Task: estimate the transition-state theory on rev-vdW-DF2//r²SCAN+rVV10 result for MoO2Cl2 adsorbed on a full inhibitor layer of butyltrihydroxysilane (bound by Si(nBu)(OH)3 + NH2* → SiC4H11O3* + NH3; 3.4 per nm²), less one molecule per cell, on amorphous Si<sub>3</sub>N<sub>4</sub> with surface densities of 4.3 NH<sub>2</sub> and 4.3 NH per nm² (simulation cell cross-section 1.16 nm²) (remark: not checked against measurements; one patch of a glass that a learned potential made; the reference layer relaxed to a lower form; the slab has a lower form; with estimated vibrations).
Answer: Arrhenius activation energy of molecular desorption (400 °C) 1.05 eV, log10 of the rate constant of molecular desorption in s⁻¹ (250 °C) 8.0, log10 of the rate constant of molecular desorption in s⁻¹ (400 °C) 10.3 and log10 of the rate constant of molecular desorption in s⁻¹ (550 °C) 11.7

Task: estimate the transition-state theory on HSE06-D3(BJ)//r²SCAN+rVV10 result for tricarbonyl(cycloheptatriene)molybdenum adsorbed on a full inhibitor layer of bis(dimethylamino)dimethylsilane (bound by SiMe2(NMe2)2 + H* → SiC4H12N* + C2H7N; 2.1 per nm²), less one molecule per cell, on amorphous SiO2 with 4.1 OH per nm² (1.45 nm² cell) (remark: not checked against measurements; one patch of a glass that a learned potential made; the reference layer relaxed to a lower form; the slab has a lower form; with estimated vibrations).
Answer: Arrhenius activation energy of molecular desorption (250 °C) 0.75 eV, log10 of the rate constant of molecular desorption in s⁻¹ (150 °C) 9.0, log10 of the rate constant of molecular desorption in s⁻¹ (250 °C) 10.7 and log10 of the rate constant of molecular desorption in s⁻¹ (350 °C) 11.9

Q: What does transition-state theory on optB88-vdW//r²SCAN+rVV10 give for (1-ethyl-1,4-cyclohexadiene)(ethylbenzene)ruthenium adsorbed on a full inhibitor layer of butanal (bound by butanal → C4H7O* + ½ H2; 3.8 per nm²) on Ru(0001) (clean surface) (simulation cell cross-section 1.57 nm²) (remark: not checked against measurements; with estimated vibrations)?
A: The Arrhenius activation energy of molecular desorption (250 °C) is 0.97 eV, the log10 of the rate constant of molecular desorption in s⁻¹ (150 °C) is 7.5, the log10 of the rate constant of molecular desorption in s⁻¹ (250 °C) is 9.7 and the log10 of the rate constant of molecular desorption in s⁻¹ (350 °C) is 11.2.